DFT results

formula & symmetry & case & functional & remark & result & measured \\
\hline
WReS4 & P-6m2 & - & LDA (VWN) & - & density of states within about 0.2 eV of the Fermi level 0.590 states/eV per atom; spin polarisation near the Fermi level 8.14 %; largest spin moment on one atom 0.233 μB & - \\
Cu2PtWO6 & R-3 & - & PBE+U & doubtful: the gap is so narrow that the bands may be inverted & mean electron effective mass 0.49 electron masses & - \\
KBiRu2O6 & Imm2 & - & GGA-PBEsol & doubtful & volume 11.9 Å³ per atom & - \\
B1 sodium bromide & - & - & SCAN & - & computed smallest direct gap 5.038 eV & band gap 7.7 eV (single crystal) \\
GeSnBr2I2 & R3m & under uniaxial strain of +2.4% in the [1-100] direction, other dimensions fixed & rev-vdW-DF2 & doubtful & hole mass (harmonic mean over directions) 1.639 m_e & - \\
Co3Ni2Si10 & Immm & - & SevenNet-l3i5 (machine-learned potential) & without LO-TO splitting & highest zone-center phonon frequency 430 cm⁻¹ & - \\
MoIrGe2 & P2_1 & (001) in-plane biaxial strain of -1.6% & MACE-MPA-0 (machine-learned potential) & - & volume 15.0 Å³ per atom & - \\
BiSbSe3 & - & atomically thin sheet & GGA-PBEsol & - & electron affinity 5.19 eV & - \\
ordered Mg0.5Zn0.5O & Pm & (010) in-plane biaxial strain of +1% & GGA-PBEsol & - & lattice constant a 5.689 Å; lattice constant b 3.234 Å; lattice constant c 10.41 Å; density 4.220 g/cm³; mean distance to the nearest neighbour 1.975 Å; shortest distance from Zn to its first shell of neighbours 1.974 Å & - \\
AgLiSb2F12 & R-3m & P = 7.5 GPa & GGA-PBEsol & - & lattice constant a 5.301 Å; lattice constant c 29.45 Å; density 4.075 g/cm³; mean distance to the nearest neighbour 1.901 Å; shortest distance from F to its first shell of neighbours 1.865 Å; longest distance from F to its first shell of neighbours 1.892 Å & - \\
InSbSeTe2 & Imm2 & - & PET-MAD-S 1.6 (machine-learned potential) & - & volume 29.6 Å³ per atom & - \\
ordered PbS0.5Se0.5 & P-1 & C2/m ordering & DFT-LDA & - & lattice constant a 4.208 Å; lattice constant b 7.282 Å; lattice constant c 7.292 Å; density 8.280 g/cm³; mean distance to the nearest neighbour 2.956 Å & - \\
Fe4N & Pm-3m & +0.5% uniaxial strain along [001] & GGA-PBEsol & - & density of states within about 0.2 eV of the Fermi level 1.221 states/eV per atom; spin polarisation near the Fermi level -35.77 %; largest spin moment on one atom 2.945 μB; energy relative to the unstrained cell 0.256 meV/atom; uniaxial stress, positive in tension 1.192 GPa & unstrained Fe4N (Pm-3m): ordered moment 2 μB (for Fe, face-centre site) \\
cubic cesium lead bromide & - & +3.6% shear deformation between [001] and [110] & GGA-PBEsol & without LO-TO splitting & highest zone-center phonon frequency 94 cm⁻¹ & - \\
CuCo7 & P4/mmm & - & GGA-PBE & - & net magnetic moment 1.41 μB per atom & - \\
Ge2MoCrTe6 & - & atomically thin sheet, isotropic in-plane strain of +2% & GGA-PBEsol & - & net magnetic moment 0.58 μB per atom & - \\
PtSn4 & Ccce & (001) biaxial strain, ε∥ = +2%, ε⊥ = 0 & GGA-PBEsol & - & density of states within about 0.2 eV of the Fermi level 0.351 states/eV per atom; energy relative to the unstrained cell 8.866 meV/atom; mean in-plane stress, positive in tension 2.920 GPa & - \\
hcp osmium & - & P = 2.5 GPa & DFT-LDA & - & density of states within about 0.2 eV of the Fermi level 0.590 states/eV per atom; mean Fermi velocity 8.021 10⁵ m/s & - \\
CuPt-ordered InAs0.5Sb0.5 & - & (11-20) in-plane biaxial strain of +1.6% & PET-OMat-S (machine-learned potential) & - & energy relative to the unstrained cell 4.249 meV/atom; mean in-plane stress, positive in tension 1.238 GPa & - \\
ordered Ge0.5Si0.5C & P6_3mc & - & GGA-PBEsol & - & density 4.631 g/cm³; mean distance to the nearest neighbour 1.908 Å & - \\
Hg2Cd4Se3Te3 & P3m1 & - & r2SCAN+D3(BJ) & - & volume 31.6 Å³ per atom & - \\
TiN (titanium nitride) & - & (110) in-plane biaxial strain of +0.75% & GGA-PBE & - & density 5.300 g/cm³; mean distance to the nearest neighbour 2.128 Å; shortest distance from N to its first shell of neighbours 2.128 Å; longest distance from N to its first shell of neighbours 2.141 Å; strain normal to the (110) plane -0.435 % & unstrained TiN (face-centred cubic, Fm-3m): density 5.4 g/cm³ (298 K) \\
Li2TaNbO6 & Pmm2 & +3.6% shear deformation between [010] and [001] & LAK & - & computed band gap 2.55 eV & - \\
NaCu3O2 & R-3m & - & PBE0 & - & computed smallest direct gap 3.356 eV & - \\